DFT results

Calculations on the v_N^{×} defect (next to 2 Ta and 4 Ti) in C4N2Ta3Ti3 (P4mm) (48-atom cell, from the pure elements) with PBE yield a formation enthalpy of 1.95 eV.

With PBE, we obtain for a (11-20) slab of AlInN2 (R3m) (4.9 Å film) a VBM depth below vacuum of 4.88 eV.

Calculations on CNTiV (R3m) with PBEsol yield a cell parameter a of 2.945 angstrom, a lattice constant c of 14.50 angstrom, a density of 5.709 g cm⁻³, a mean nearest-neighbour (NN) spacing of 2.071 angstrom and a closest atom–atom distance of 2.047 angstrom.

Calculations on Ag3Pd (I4/mmm) with PBE yield a cell parameter a of 4.121 angstrom, a lattice constant c of 8.057 angstrom, a density of 10.44 g cm⁻³, a mean nearest-neighbour (NN) spacing of 2.881 angstrom and a closest atom–atom distance of 2.881 angstrom.

Calculations on a (11-20) slab of CGe3 (R3m) (3.6 Å film) with PBE yield a VBM depth below vacuum of 4.62 eV.

With PBEsol, we obtain for C3HfN3Nb2Zr3 (Pm) a density of states N(E) averaged over approximately EF ± 0.4 eV of 0.281 states/eV per atom and an E_mix (ref. Hf4Nb2C3N3 and Zr4Nb2C3N3, both Pm) of 0.759 meV atom⁻¹.

Calculations on the (010) surface of Sc3AlN4 (C2/m) (6.2 Å film) with HSEsol yield a calculated Eg (direct) of 2.289 eV.

With GFN1-xTB (tight binding), we obtain for the As_Se defect (site 3 of 3) in Mo4S5Se3 (P3m1) (1 in 9) (remark: doubtful: it relaxed to a cell whose proportions differ from the given one's by over 8%) a calculated width of the largest electronic gap close to EF of 0.748 eV and a calculated gap between the highest occupied and lowest unoccupied levels of 0.000 eV.